crystal  space group  measured  method  formation energy from the elements [eV atom⁻¹]
Sc5Ir2Au2  Cmce  -  DFT (r2SCAN)  -0.86
Y3Al2Si4  No. 12  -  DFT (r2SCAN)  -0.60
LaSc6Zr2  No. 187  -  DFT (r2SCAN)  0.08
Rb3PuO4  No. 13  -  DFT (r2SCAN)  -2.27
RbPb2UBr8  No. 10  -  r2SCAN+U  -1.44
Li6Sr3Nb2O11  No. 51  -  DFT (r2SCAN)  -2.75
In(SH)Se  No. 36  -  r2SCAN+rVV10  -0.50
Mo2NiPd6  No. 69  -  DFT (r2SCAN)  -0.04
rock salt ytterbium arsenide  -  formation enthalpy = -61.8 kcal/mol (NaCl structure)  DFT (r2SCAN)  -1.40
SrAu6Ge2  No. 123  -  DFT (r2SCAN)  -0.28
V5Ga2Ge  No. 140  -  DFT (r2SCAN)  -0.30
Na2AgMnCl5  No. 36  -  r2SCAN+U  -1.58
Ca2MnPd7P3  No. 119  -  DFT (r2SCAN)  -0.84
KUS3  Pm-3m  -  r2SCAN+rVV10  -1.59
AgCoSe2  No. 11  -  DFT (r2SCAN)  -0.25
Pd8Al2Te  No. 12  -  DFT (r2SCAN)  -0.55
CsAgCdO2  No. 67  -  DFT (r2SCAN)  -0.95
sodium hexabromoplatinate(IV) (Na2PtBr6)  No. 14  Na2PtBr6 (phase not stated): formation enthalpy = -221.8 kcal/mol (298 K)  r2SCAN+rVV10  -1.01
ScZr5C6  No. 12  -  DFT (r2SCAN)  -0.91
ScNbO4  I41/a  -  DFT (r2SCAN)  -3.33
BiCrTaO6  No. 35  -  r2SCAN+U  -2.25
CsAuPuSe3  No. 63  -  r2SCAN+rVV10  -1.30
CaY2Ir2  P4/mbm  -  DFT (r2SCAN)  -0.64
Ba2CuAsP  No. 36  -  r2SCAN+rVV10  -0.95